Computed values

rutile TiO2 with 7 Ge for Ti in 8 formula units, one quasi-random cell, stress-free / r2SCAN+rVV10 (remark: not checked against measurements) / excess energy over the rutile end members, 0.125 TiO2 + 0.875 GeO2 40.1 meV per formula unit